## HfZrO4 in Pc, Y on Hf's site next to interstitial H, polar orthorhombic phase, Hf and Zr in alternate (001) planes, charge +1, spin 1/2, about C1 symmetry, nucleus: H with 1 O at 0.97 Å, 1 Hf at 2.42 Å, 1 Zr at 2.42 Å and 1 Y at 2.74 Å, part of the defect, 2.97 Å from the atom with the most spin
DFT-HSE06 results
smallest-magnitude principal value of the ¹H hyperfine tensor: -1.40 MHz
intermediate-magnitude principal value of the ¹H hyperfine tensor: -3.53 MHz
largest-magnitude principal value of the ¹H hyperfine tensor: 4.85 MHz